Simulation summary

## a-SiO2 with a surface OH coverage of 4.1 per nm², tris(dimethylamino)(methyl)silane adsorbed, 1.45 nm² surface unit cell
transition-state theory on rev-vdW-DF2//r²SCAN+rVV10 results
remark: not checked against measurements; one patch of a glass that a learned potential made; the slab has a lower form
Arrhenius activation energy of molecular desorption (250 °C): 1.09 eV
log10 of the rate constant of molecular desorption in s⁻¹ (150 °C): 7.4
log10 of the rate constant of molecular desorption in s⁻¹ (250 °C): 9.9
log10 of the rate constant of molecular desorption in s⁻¹ (350 °C): 11.6
log10 of the rate constant of molecular desorption in s⁻¹ (450 °C): 12.8